DFT results

formula; case; theory; remark; +5/+4 trap level above the valence band edge of amorphous InGaZnO4 [eV]
V_O + S near the interface of a-SiO2 on a-InGaZnO4; 6.4 angstroms inside the InGaZnO4 (amorphous) from interface 1; TASK; "one site in one model; one charge is only metastable; the glass itself may hold the carrier; includes a wider rearrangement of the stack; an unsure charge correction; the same calculation in HSE06 missed its lab check"; -0.39